Computed values

Q: What does HSE give for a near-interface C dangling bond with three Si back-bonds at SiO$_{2}$ on both polar faces of 4H-SiC, in model 2 (0.9 Å into the 4H-SiC from interface 2, the C face, (000-1), of 4H-SiC against SiO2) (remark: one site in one model; shallow levels aren't counted)?
A: The most stable defect charge state at the valence-band edge of 4H-SiC is 0.00 e and the stable defect charge in the n-type limit (E$_{F}$ = E$_{CBM}$) of 4H-SiC is -1 e.